First-principles data

r2SCAN+D3(BJ)-ATM predicts that SrBa5O6 in C2/m has a computed bandgap of 2.5 eV.